Simulation summary

According to optB88-vdW//r²SCAN+rVV10, the reaction [C2H3O2]* + Mo(NMe2)4 → NMe2* + [C2H3O2]Mo(NMe2)3 (Mo(NMe2)4 = tetrakis(dimethylamido)molybdenum) at a full inhibitor layer of acetic acid (bound by AcOH + OH* → C2H3O2* + H2O; 3.4 per nm²) on a-SiO2 with a surface OH coverage of 4.1 per nm² (1.45 nm² cell) (remark: not checked against measurements; one patch of a glass that a learned potential made; the slab has a lower form) has a reaction energy from the separated reactants to the adsorbed products of -1.23 eV and a reaction energy to the fully separated products, referenced to the separated reactants of 0.01 eV.
At the rev-vdW-DF2 level, the dissociation of adsorbed MoOF3 into adsorbed MoOF2 and F on Mo(110) (remark: this method puts whole depositions too far uphill) shows an energy change of the surface reaction, each species adsorbed on its own of -0.16 eV.
According to r²SCAN+rVV10//rev-vdW-DF2, the reaction MoOCl2* → MoOCl* + Cl* on Si-terminated tetragonal MoSi2(112) (remark: this method puts whole depositions too far uphill) has an energy change of the surface reaction, each species adsorbed on its own of -0.74 eV.
At the HSE06-D3(BJ)//r²SCAN+rVV10 level, the reaction 2 As (top layer) → As2(g) + a dimer vacancy (desorption of a group V dimer) at the two atoms of one dimer (bare As and bare As) on clean (001) surface of InAs in the c(4×4)β structure (the dimer is the middle one of its block, 1.48 nm² cell) (remark: not checked against measurements; for the first to leave a perfect terrace) shows an overall reaction energy, products separated of 4.20 eV.
According to optB88-vdW//rev-vdW-DF2, the reaction CHCHC(CHC)CHC* + O* → CCHC(CHC)CHC* + OH* on the Ni(111) surface (remark: not checked against measurements) has an energy change of the surface reaction, each species adsorbed on its own of 0.20 eV.
According to optB88-vdW//r²SCAN+rVV10, the reaction HfCp(NMe2)3 → C11H22HfN3* + H* (by C-H scission; HfCp(NMe2)3 = (cyclopentadienyl)tris(dimethylamido)hafnium) at a full inhibitor layer of pyridine (bound by pyridine → C5H4N* + ½ H2; 4.7 per nm²), less one molecule per cell, on bare W(110) surface (1.48 nm² cell) (remark: not checked against measurements; a product has no bond to the surface, and might desorb; the inhibitors move aside, over an unknown barrier) has a reaction energy from the separated reactants to the adsorbed products of -0.48 eV.
At the optB88-vdW//rev-vdW-DF2 level, the reaction Al(C2H5)2(acac)* → Al(C2H5)(acac)* + C2H5* on Al/Rh-terminated RhAl(110) (acac: acetylacetonate) (remark: this method puts whole depositions too far uphill) shows an energy change of the surface reaction, each species adsorbed on its own of -0.30 eV.
According to r²SCAN+rVV10//rev-vdW-DF2, the dissociation of adsorbed BHCl2 into adsorbed BCl2 and H on Cu(111) (remark: not checked against measurements) has an energy change of the surface reaction, each species adsorbed on its own of 0.30 eV.
At the HSE06-D3(BJ)//r²SCAN+rVV10 level, the reaction SiH2CH3* + H* → SiH2* + CH4(g) (elimination from an adsorbed fragment; the group's CH3 leaves with the other site's H) at two neighbouring atoms of a step's edge (Si-SiH2CH3 and Si-H) on otherwise H-saturated Si(001)(2×1) containing SB steps without rebonding (4.73 nm² cell) (remark: not checked against measurements) shows an energy of reaction to the separated products, best of the sites examined of 0.94 eV.
At the RPBE//rev-vdW-DF2 level, the decomposition of surface-bound SiBr2N(CH3)2 to surface-bound N(CH3)2 and SiBr2 on silicon-terminated tetragonal WSi2(112) (remark: not checked against measurements) shows an energy change of the surface reaction, each species adsorbed on its own of -0.30 eV.
At the r²SCAN+rVV10//rev-vdW-DF2 level, the reaction CH3C(CH)C(CH2)CH3* + O* → CH3C(C)C(CH2)CH3* + OH* on the Ru(10-15) surface (remark: not checked against measurements) shows an energy change of the surface reaction, each species adsorbed on its own of -0.44 eV.
According to rev-vdW-DF2//r²SCAN+rVV10, the reaction MoOCl4 → MoOCl3* + Cl* on bare amorphous HfO2 (1.19 nm² cell) (remark: not checked against measurements; one patch of a glass that a learned potential made; other bonds change too) has a reaction energy from the separated reactants to the adsorbed products of -2.98 eV.